Computed values

transition-state theory on r2SCAN+rVV10 (no better than guessing on published processes) predicts that the initial uptake of tricarbonyl(trimethylenemethane)ruthenium with no inhibitor on Si0.5Ge0.5(100)-(2×1), with one H on each dimer atom versus amorphous SiO2 with 4.1 OH per nm² (precursor at 10 Pa) (remark: this method missed its lab check on sticking probabilities; first steps on ideal surfaces, not a film's selectivity; one patch of a glass that a learned potential made; the limits are for a further step that takes 1 s or no time; the reference surface relaxed to a lower form; the slab has a lower form; this approach missed its lab check on selectivity; uptake on H-terminated SiGe is rough) has a lower limit of log10 of the uptake rate on H-terminated SiGe over that on SiO2 (250 °C) of -7.9, a lower limit of log10 of the uptake rate on H-terminated SiGe over that on SiO2 (350 °C) of -6.5, a upper limit of log10 of the uptake rate on H-terminated SiGe over that on SiO2 (250 °C) of -6.4 and a upper limit of log10 of the uptake rate on H-terminated SiGe over that on SiO2 (350 °C) of -3.2.